Computed values

compound, symmetry, theory, result
Ta2VTe2Se4, P3m1, r2SCAN+rVV10, electric field gradient Vzz at V -4.12 ×10²¹ V/m²; asymmetry parameter η of the V EFG tensor 0.00; magnitude of e²qQ/h at the V site 5.19 MHz; highest nuclear quadrupole resonance frequency of vanadium 1.11 MHz
tetragonal LaPdAuAl2 intermetallic, #129, DFT-r2SCAN, electric field gradient Vzz at La 5.47 ×10²¹ V/m²; asymmetry parameter η of the La EFG tensor 0.00; magnitude of e²qQ/h at the La site 27.2 MHz; highest nuclear quadrupole resonance frequency of lanthanum 5.84 MHz; electric field gradient Vzz at Pd 4.61 ×10²¹ V/m²; asymmetry parameter η of the Pd EFG tensor 0.00